Formula, Symmetry, System, Functional, Strain averaged over the two transverse directions [%]
La2Pt2CuAuZn4, P-4m2, +0.75% uniaxial strain along [110], DFT-r2SCAN, -0.368
LuAu2, P6/mmm, +3.6% uniaxial strain along [0001], DFT-r2SCAN, -0.562
PtS3Se3Sn2, #156, +0.5% [1-100] uniaxial strain, HSE06+D3, -0.163
GaNi3, #139, -0.75% [110] uniaxial strain, DFT-r2SCAN, 0.288
hexagonal Fe3Ge, -, -1.2% [0001] uniaxial strain, DFT-PBEsol, 0.295
AlB2-type titanium diboride, #191, +3.6% [11-20] uniaxial strain, DFT-r2SCAN, -0.437
BCCo2Rh2Y4, #139, -1% [001] uniaxial strain, DFT-PBEsol, 0.231
BaCu2S2, #139, -0.75% [110] uniaxial strain, DFT-r2SCAN, 0.264
Bi2O9Si3, #176, -1.2% [1-100] uniaxial strain, DFT-r2SCAN, 0.292
stannite copper manganese tin sulfide, #121, -1% [001] uniaxial strain, DFT-PBEsol, 0.390
niobium monoarsenide (NbAs), #109, -0.75% [110] uniaxial strain, DFT-r2SCAN, 0.175
ordered Mg0.5Hg0.5S0.25Se0.75, #160, +1.5% [1-100] uniaxial strain, DFT-HSE06, -0.509
Pd3Rh2, #166, +1.6% [1-100] uniaxial strain, DFT-r2SCAN, -0.513
AlO3Si, #162, -1% [1-100] uniaxial strain, DFT-HSE06, 0.234
HfRh5Y4, #123, +1% [001] uniaxial strain, DFT-r2SCAN, -0.275
C40 titanium disilicide, -, +0.5% [1-100] uniaxial strain, DFT-r2SCAN, -0.056